With PBE, we obtain for Al₂Ga₂PAs₂Sb (space group Amm2) (SL with (m, n) = (1, 1)) a shear sound speed (polycrystalline) of 3.006 km/s and a Debye temperature from elastic constants of 342.0 K.
With GFN1-xTB (tight binding), we obtain for ordered AlP₀.₇₅As₀.₂₅ (space group Amm2) a shear sound speed (polycrystalline) of 3.658 km/s and a Debye temperature from elastic constants of 437.0 K.